Computed values

With transition-state theory on optB88-vdW//r2SCAN+rVV10, we obtain for the reaction Si-H* + MoCl5 → Si-MoCl4* + HCl on dimerized Si(100)-(2×1) slab bearing one OH per dimer along one side of the row and one H per dimer along the other (cell footprint 1.18 nm², gas pressure set to 10 Pa) (remark: r2SCAN+rVV10 missed its lab check on sticking probabilities; a lower path may exist; a lower, reacted state exists; includes a surface proton's move; with estimated vibrations) a log10[k(250 °C)/s⁻¹] for the adsorbed precursor state reacting of 0.2.
With r2SCAN+rVV10, we obtain for the reaction C3H9OSi* + H* → C3H10OSi at a full inhibitor layer of (dimethylamino)trimethylsilane (bound by SiMe3(NMe2) + H* → SiC3H9* + C2H7N; 2.8 per nm²) on hydroxyl-covered wurtzite ZnO(0001) (bridging OH coverage 5.6 nm⁻²) (1.44 nm² surface unit cell) (remark: the polar slab has an unscreened field; the saddle may be that of another motion) a QTAIM charge of the reacting H atom at the transition state of 0.59 e.
Calculations on tricarbonyl(trimethylenemethane)ruthenium adsorbed on a full inhibitor layer of phenylphosphonic acid (bound by PhPO3H2 + OH* → PC6H6O3* + H2O; 3.4 per nm²), less one molecule per cell, on amorphous SiO₂ with 4.1 OH per 100 Å² of surface (1.45 nm² surface unit cell) with transition-state theory on rev-vdW-DF2//r2SCAN+rVV10 (remark: not checked against measurements; one patch of a glass that a learned potential made; the slab has a lower form; with estimated vibrations) yield an activation energy of non-dissociative desorption at 250 °C (Arrhenius) of 0.63 eV, a log10 of the rate coefficient for molecular desorption in s⁻¹ at 150 °C of 10.1, a log10 of the rate coefficient for molecular desorption in s⁻¹ at 250 °C of 11.5 and a log10 of the rate coefficient for molecular desorption in s⁻¹ at 350 °C of 12.5.
Calculations on the reaction [C2H5O]* + HfCl4 → Cl* + [C2H5O]HfCl3 at a full inhibitor layer of ethanol (bound by EtOH → C2H5O* + ½ H2; 7.8 per nm²), less one molecule per cell, on bare cubic TaN(100), distorted (1.54 nm² cell) with r2SCAN+rVV10 (remark: an unconfirmed saddle; the ideal slab's distortion is peculiar to this cell) yield a QTAIM charge of the reacting Ta atom at the transition state of 2.17 e, a QTAIM charge of the reacting O atom at the transition state of -1.21 e, a QTAIM charge of the reacting Hf atom at the transition state of 2.40 e and a QTAIM charge of the reacting Cl atom at the transition state of -0.60 e.
Calculations on the reaction Hf(NMe2)4 → Hf(NMe2)3* + NMe2* (Hf(NMe2)4 = tetrakis(dimethylamido)hafnium) at a full inhibitor layer of (tert-butyl)(dimethylamino)dimethylsilane (bound by SiMe2(tBu)(NMe2) → SiC8H20N* + ½ H2; 2.0 per nm²) on bare W(110) (1.48 nm² cell) with rev-vdW-DF2//r2SCAN+rVV10 (remark: not checked against measurements; the inhibitors move aside, over an unknown barrier) yield an energy of the adsorbed products relative to the separated reactants of 1.80 eV.
Calculations on tricarbonyl(trimethylenemethane)ruthenium adsorbed on bare tetragonal W2N(001), of the β-Mo2N type (1.46 nm² cell) with transition-state theory on rev-vdW-DF2//r2SCAN+rVV10 (remark: not checked against measurements; its electronic state is in doubt; the adsorbed molecule has a nearly broken bond; the slab has a lower form) yield an activation energy of non-dissociative desorption at 250 °C (Arrhenius) of 4.42 eV, a log10 of the rate coefficient for molecular desorption in s⁻¹ at 150 °C of -31.8, a log10 of the rate coefficient for molecular desorption in s⁻¹ at 250 °C of -21.7, a log10 of the rate coefficient for molecular desorption in s⁻¹ at 350 °C of -14.9 and a log10 of the rate coefficient for molecular desorption in s⁻¹ at 450 °C of -10.0.
With rev-vdW-DF2//r2SCAN+rVV10, we obtain for SiH3(NSi2H6) adsorbed on a full inhibitor layer of butanethiol (bound by BuSH → C4H9S* + ½ H2; 6.1 per nm²), less one molecule per cell, on Cu(111) (clean surface) (1.48 nm² surface unit cell) (remark: not checked against measurements) a molecular E_ads, negative for exothermic adsorption of -0.41 eV.
Calculations on the reaction C7H18NSi* + H2 → SiMe3(NEt2) + H* at a full inhibitor layer of (diethylamino)trimethylsilane (bound by SiMe3(NEt2) → SiC7H18N* + ½ H2; 1.9 per nm²) on Ru(0001) (clean surface) (1.57 nm² surface unit cell) with rev-vdW-DF2//r2SCAN+rVV10 (remark: r2SCAN+rVV10 missed its lab check on layers' densities and losses; other bonds change too) yield a net reaction energy with reactants and products at infinite separation of 0.41 eV and a gaseous product desorption energy of 0.76 eV.